Computed values

| crystal | theory | remark | result |
|---|---|---|---|
| P-62m SrAs(10-10) on R-3m B6P(10-11) | r2SCAN+rVV10 with HSE06 band edges | - | barrier height for holes going from SrAs to B₆P 1.34 eV; barrier height for electrons going from B₆P to SrAs -1.29 eV |
| film of cubic Mg₂Si(111) on monoclinic As₂Te₃(001) | r2SCAN+rVV10 with HSE06 band edges | - | barrier height for holes going from Mg₂Si to As₂Te₃ 0.17 eV; barrier height for electrons going from As₂Te₃ to Mg₂Si 0.04 eV |
| ErAs on an InGaAs₂(001) substrate | DFT (r2SCAN) | - | γ_int 1.20 J m-2 |
| I4/mmm Pt2Si(112) on Ia-3 La2O3(110) | r2SCAN+rVV10 with HSE06 band edges | this method failed a lab check: a barrier's change between two metals on one substrate | Schottky barrier height for electrons 2.62 eV; Schottky barrier height for holes 2.29 eV |
| orthorhombic OsP₂(001)/trigonal Cs₂PtC₂(101̄0) interface | r2SCAN+rVV10 | - | ideal work of separation (W_sep) 0.51 J m-2; shortest nearest-neighbor distance across the interface 3.61 angstrom; potential step due to the interface dipole 2.78 eV |
| orthorhombic MoGe₂(001)/hexagonal Y₅Ge₃(101̄0) interface | r2SCAN+rVV10 | - | ideal work of separation (W_sep) 2.70 J m-2; shortest nearest-neighbor distance across the interface 2.68 angstrom; contact potential difference V_CPD 2.26 eV |
| film of cubic InAs(111)A on trigonal Ag₂BaS₂(0001) | r2SCAN+rVV10 with HSE06 band edges | - | barrier height for holes going from InAs to Ag₂BaS₂ 0.90 eV; barrier height for electrons going from Ag₂BaS₂ to InAs -0.79 eV |
| hexagonal NiSb(101̄0)/orthorhombic Ca₂SiO₄(010) interface | r2SCAN+rVV10 | - | shortest nearest-neighbor distance across the interface 2.08 angstrom; potential step due to the interface dipole 1.48 eV |
| chlorine in titanium at 800 K | DFT (r2SCAN) | - | ΔG_seg (bulk → GB) -0.310 eV; segregation energy at the most favourable site -0.289 eV; volume change per dissolved impurity atom 17.398 Å^3 |
| film of cubic AlSb(110) on cubic ScAuSn(110) | r2SCAN+rVV10 with HSE06 band edges | - | barrier height for holes going from AlSb to ScAuSn -1.22 eV; barrier height for electrons going from ScAuSn to AlSb 0.17 eV |
| trigonal BiPO₄(101̄0)/monoclinic MgWO₄(111̄) interface | r2SCAN+rVV10 | - | shortest nearest-neighbor distance across the interface 2.01 angstrom |
| tetragonal Ga₂AsP(100) [zincblende (110)]/orthorhombic YCrO₃(001) interface | r2SCAN+rVV10 | - | ideal work of separation (W_sep) 1.55 J m-2; shortest nearest-neighbor distance across the interface 1.98 angstrom; potential step due to the interface dipole 1.04 eV |
| P-6m2 WC(10-10) on Pmc21 InGaN2(100) [wurtzite (11-20)] | r2SCAN+rVV10 with HSE06 band edges | this method failed a lab check: a barrier's change between two metals on one substrate | Schottky barrier height for electrons -0.69 eV; Schottky barrier height for holes 2.29 eV |
| film of Pt(111) on Zr-terminated SrZrO₃(101) | r2SCAN+rVV10 with HSE06 band edges | - | Schottky barrier height for electrons 2.82 eV |
| cubic LaSb(100)/cubic PbF₂(110) interface | r2SCAN+rVV10 | - | shortest nearest-neighbor distance across the interface 2.31 angstrom; potential step due to the interface dipole 0.58 eV |
| film of orthorhombic Sr₂PdO₃(001) on tetragonal SeO₂(100) | r2SCAN+rVV10 with HSE06 band edges | - | barrier height for holes going from Sr₂PdO₃ to SeO₂ 1.74 eV; barrier height for electrons going from SeO₂ to Sr₂PdO₃ -1.25 eV |
| ReW on amorphous Al2O3 | DFT (r2SCAN) | a learned potential made the glass; this method failed a lab check: effective work function on HfO₂ | eWF 4.032 eV |
| rhombohedral Ni₃S₂(011̄2)/monoclinic AlGa₃N₄(010) [wurtzite (11-20)] interface | r2SCAN+rVV10 | - | shortest nearest-neighbor distance across the interface 1.91 angstrom; potential step due to the interface dipole -0.02 eV |
| film of hexagonal MgTe(101̄0) on orthorhombic LaOS(110) | r2SCAN+rVV10 with HSE06 band edges | - | barrier height for holes going from MgTe to LaOS -0.30 eV; barrier height for electrons going from LaOS to MgTe 0.30 eV |
| F-43m AlAs(110) on Pnma SrHfO3(001) | r2SCAN+rVV10 with HSE06 band edges | - | barrier height for holes going from AlAs to SrHfO₃ 3.42 eV; barrier height for electrons going from SrHfO₃ to AlAs -0.34 eV |
| TiSi₂(111) [Fddd]/orthorhombic MoP₂(111) interface | r2SCAN+rVV10 | - | ideal work of separation (W_sep) 2.49 J m-2; shortest nearest-neighbor distance across the interface 2.26 angstrom; contact potential difference V_CPD -0.27 eV |
| a-LaO₁.₀₉N₀.₂₇/monolayer WS₂ heterojunction | DFT (r2SCAN) | a learned potential made the glass; this method failed its lab check | insulator density 5.848 g/cm3; electronic dielectric constant of the gate insulator 4.735 |
| HfW₂ on a Si(110) substrate | r2SCAN with HSE06 band edges | this method failed its lab check | Schottky barrier height for electrons 0.29 eV; Schottky barrier height for holes 0.83 eV |
| film of Au(111) on TiSi(210) | r2SCAN+rVV10 | - | separation work 2.25 J m-2; adhesion work (no more than twice the surface energy of the metal) 2.25 J m-2; wetting angle 33 deg; metal–substrate distance 1.98 angstrom |